Calculations on the (0001) surface of rhombohedral KNa₂ScI₆ (R3, rhombohedral) with r²SCAN+rVV10 yield a surface energy of 0.11 J m⁻².

With r²SCAN+rVV10, we obtain for the (101) surface of orthorhombic HgSnBi₂ (Pmmn, orthorhombic) (remark: perhaps lowered by a distortion) a surface energy of 0.48 J m⁻².

Calculations on the (10-14) surface of KBiTe2 (R-3m) with r²SCAN+rVV10 yield a surface energy of 0.30 J m⁻².

Calculations on the (101) surface of tetragonal ZnSiSb₂ (I4̄2d, tetragonal) with r²SCAN+rVV10 (remark: may be polar) yield a surface energy of 0.85 J m⁻².